Computed values

| Crystal | Space group | Case | Theory | Remark | Result | measured |
|---|---|---|---|---|---|---|
| rock-salt CaO | Fm-3m | - | DFT (r2SCAN) | - | calculated largest spacing between adjacent energy levels near the Fermi level 4.199 eV; calculated HOMO-LUMO energy gap ΔE$_{HL}$ 4.199 eV | band gap 6.9 eV (rocksalt) |
| cesium rubidium silver sulfide (CsRbAg$_6$S$_4$) | C2/m | - | hybrid DFT (HSE06) | - | formation energy from the elements -0.5 eV atom⁻¹ | - |
| Sc-Fe-Ga compound Sc$_4$FeGa | - | (010) thin film, about 12 Å thick (on the ordered crystal's own axes), with Ti for the outermost Sc | DFT (r2SCAN) | - | electronic DOS in a window of about ±0.2 eV centered on the Fermi energy 0.921 states/eV per atom | - |
| Mg-Co-Ir-Sn compound Mg$_4$CoIr$_3$Sn$_4$ | I$\bar{4}$2m | - | DFT-PBEsol | - | ρ$_{calc}$ 8.838 g cm⁻³; mean nearest-neighbour distance 2.682 angstrom; unit cell dimension a 5.982 angstrom; c lattice constant 12.68 angstrom; Co–neighbour distance averaged over the 12 closest atoms 2.796 angstrom; Ir–neighbour distance averaged over the 12 closest atoms 2.812 angstrom | - |
| α-Ga2O3 | R-3c | (0001) surface, 9.0 Å film | DFT-PBEsol | - | calculated minimum direct band gap 2.929 eV | bulk Ga2O3 (corundum, R-3c): smallest direct gap 5.32 eV |
| Mg2PdSn2 | - | (101) film, about 9 Å thick (on the ordered crystal's own axes), with In for the outermost Mg | hybrid DFT (HSE06) | - | electronic DOS in a window of about ±0.2 eV centered on the Fermi energy 0.269 states/eV per atom | - |
| cesium magnesium hydride (Cs$_3$MgH$_5$) | I4/mcm | Mg-site Bi, 1 in 4 | vdW-DF2 | - | net spin magnetisation per cell 1.002 μB; largest atomic spin magnetic moment 0.238 μB | - |
| Ca-Au-Ga compound Ca$_3$Au$_2$Ga$_7$ | C2/m | neutral Ca interstitial, 36-atom cell | DFT (r2SCAN) | - | max. displacement of host atoms 2.751 angstrom | - |
| Ca-Au-Sn compound Ca$_2$Au$_3$Sn$_2$ | C2/m | neutral Sn vacancy defect (13-fold site), 42-atom cell | DFT (r2SCAN) | - | electronic DOS in a window of about ±0.4 eV centered on the Fermi energy 0.306 states/eV per atom | - |
| Zr-Ru-Rh compound Zr$_4$RuRh | P4/mmm | (110) surface, 9.3 Å film | hybrid DFT (HSE06) | - | electronic DOS in a window of about ±0.2 eV centered on the Fermi energy 0.711 states/eV per atom | - |
| cobalt aluminum silicide (Co$_2$AlSi$_2$) | P$\bar{3}$m1 | Al-site Sb, 1 in 6 | hybrid DFT (HSE06) | doubtful: it includes the strain energy of another functional's geometry | substitution energy 2.3 eV | - |
| HfZrBi | I4mm | neutral Bi vacancy, 27-atom cell, from the pure elements | DFT-PBEsol | - | formation energy E$_f$ 3.2 eV | - |